Simulation summary

Formula  Symmetry  Case  Theory  Remark  Result
RhAuCu₂  P4/mmm, no. 123  (110) surface plane, film thickness 5.8 Å  rVV10  -  density of states within about 0.2 eV of the Fermi energy 1.218 states/eV per atom
MgPt₂Al  P4/mmm, no. 123  -  r2SCAN+SOC  -  density of states within about 0.2 eV of the Fermi energy 0.241 states/eV per atom; Fermi-surface average of vF 7.704 10⁵ m/s
TaNiAl₂  -  (110) slab, ~8 Å thick, indexed on the ordered crystal's axes, outermost Al replaced by Ti  hybrid DFT (HSE06)  -  density of states within about 0.2 eV of the Fermi energy 0.413 states/eV per atom
LaRu₂Ge₂  I4/mmm, no. 139  (100) surface plane, film thickness 6.4 Å  HSE12s  -  density of states within about 0.2 eV of the Fermi energy 0.477 states/eV per atom
Ti₄GaC₂S  P6̄m2, no. 187  -  DFT (PBEsol)  -  density of states within about 0.2 eV of the Fermi energy 0.287 states/eV per atom; G_VRH 130.8 GPa; E_VRH 311.1 GPa; elastic constant C11 342.7 GPa; elastic constant C12 76.95 GPa; elastic constant C13 87.20 GPa
Ag8Cu  -  (001) film, about 11 Å thick ({311} on the underlying cubic axes), with Hg for the outermost Ag  DFT (PBEsol)  -  density of states within about 0.2 eV of the Fermi energy 0.272 states/eV per atom
YNb₂Ru₃  P4/mmm, no. 123  (110) surface plane, film thickness 8.9 Å  HSE12  -  density of states within about 0.2 eV of the Fermi energy 0.493 states/eV per atom
TiCuAl₂  R3̄m, no. 166  (112̄0) surface plane, film thickness 4.2 Å  hybrid DFT (HSE06)  -  density of states within about 0.2 eV of the Fermi energy 0.487 states/eV per atom
BaLaPd2Sb2  P-3m1  (11-20) surface, 6.8 Å film  WC  -  density of states within about 0.2 eV of the Fermi energy 0.883 states/eV per atom
Ti₃Nb₂Ru₅  P4/mmm, no. 123  (110) surface plane, film thickness 6.5 Å  DFT-LDA  doubtful  density of states within about 0.2 eV of the Fermi energy 0.764 states/eV per atom
V₂Ru₃Ge₂  R3m, no. 160  (112̄0) surface plane, film thickness 10.4 Å  DFT (PBEsol)  -  density of states within about 0.2 eV of the Fermi energy 0.612 states/eV per atom
Ni₂AuSn₂Sb₂  R3̄m, no. 166  -  DFT (PBEsol)  -  density of states within about 0.2 eV of the Fermi energy 0.498 states/eV per atom
Ta₂MoN₃  P6̄m2, no. 187  (112̄0) surface plane, film thickness 5.8 Å  r2SCAN+rVV10  -  density of states within about 0.2 eV of the Fermi energy 0.602 states/eV per atom
Y₂PtIn  P4/mmm, no. 123  (110) surface plane, film thickness 7.5 Å  DFT (r2SCAN)  doubtful  density of states within about 0.2 eV of the Fermi energy 0.904 states/eV per atom
Mg₂Ga  P6̄2m, no. 189  -  v2-sregTM  -  density of states within about 0.2 eV of the Fermi energy 0.318 states/eV per atom
Sr₆ZnBi₂  P6̄2m, no. 189  -  HSE12  -  density of states within about 0.2 eV of the Fermi energy 0.414 states/eV per atom
HfMoN  P4/nmm, no. 129  (101) surface plane, film thickness 8.8 Å  DFT (r2SCAN)  -  density of states within about 0.2 eV of the Fermi energy 0.594 states/eV per atom
EuRu2As2  -  (101) film, about 8 Å thick  hybrid DFT (HSE06)  -  density of states within about 0.2 eV of the Fermi energy 0.379 states/eV per atom; DOS spin polarization near EF 36.68 %; largest local magnetic moment (spin contribution) 6.976 μ_B
Hf₃Ge₂  P4/mbm, no. 127  -  DFT (PBEsol)  -  density of states within about 0.2 eV of the Fermi energy 0.696 states/eV per atom
Ti₇Sn₄  R3̄m, no. 166  (101̄1) surface plane, film thickness 14.3 Å  r2SCAN+D3(BJ)-ATM  -  density of states within about 0.2 eV of the Fermi energy 0.965 states/eV per atom
Ti₃Se  I4̄, no. 82  (110) surface plane, film thickness 14.2 Å  hybrid DFT (HSE06)  -  density of states within about 0.2 eV of the Fermi energy 0.602 states/eV per atom
CeSn  P6₃/mmc, no. 194  (101̄0) surface plane, film thickness 15.1 Å  DFT (r2SCAN)  -  density of states within about 0.2 eV of the Fermi energy 2.388 states/eV per atom
Ti2Ni2CuAl5  P4/mbm  (100) surface, 4.3 Å film  DFT (PBEsol)  -  density of states within about 0.2 eV of the Fermi energy 0.977 states/eV per atom
Y₇Pd₂S₂  Imm2, no. 44  (010) surface plane, film thickness 7.4 Å  DFT (PBEsol)  -  density of states within about 0.2 eV of the Fermi energy 1.243 states/eV per atom
TaCrGaC  P3̄m1, no. 164  (112̄0) surface plane, film thickness 6.0 Å  r2SCAN+rVV10  -  density of states within about 0.2 eV of the Fermi energy 0.436 states/eV per atom; DOS spin polarization near EF 37.54 %; largest local magnetic moment (spin contribution) 2.565 μ_B
Pd₈InAl₂  C2/m, no. 12  (100) surface plane, film thickness 6.4 Å  HSE12  -  density of states within about 0.2 eV of the Fermi energy 0.294 states/eV per atom
Co₂Pt₂NiAl  -  (110) slab, approximately 8 Å thick, with Ti on the outermost Al sites  DFT (r2SCAN)  -  density of states within about 0.2 eV of the Fermi energy 0.759 states/eV per atom; DOS spin polarization near EF -38.44 %; largest local magnetic moment (spin contribution) 2.263 μ_B
InBiO₂  -  (101̄0) slab, ~9 Å thick, indexed on the ordered crystal's axes, outermost Bi replaced by As  hybrid DFT (HSE06)  -  density of states within about 0.2 eV of the Fermi energy 0.181 states/eV per atom
Mg5Sc3  I4/mmm  (100) surface, 10.0 Å film  DFT (PBEsol)  -  density of states within about 0.2 eV of the Fermi energy 1.186 states/eV per atom
Zr₂Nb₂CN₃  R3m, no. 160  (112̄0) surface plane, film thickness 7.9 Å  hybrid DFT (HSE06)  -  density of states within about 0.2 eV of the Fermi energy 0.273 states/eV per atom
Ti₅Sb₃  -  (101) slab, film thickness ~7 Å  OFR2  -  density of states within about 0.2 eV of the Fermi energy 1.024 states/eV per atom
Cr2CoGe  F-43m  (110) surface, 6.0 Å film  DFT (r2SCAN)  doubtful  density of states within about 0.2 eV of the Fermi energy 0.704 states/eV per atom; DOS spin polarization near EF 24.39 %; largest local magnetic moment (spin contribution) 3.652 μ_B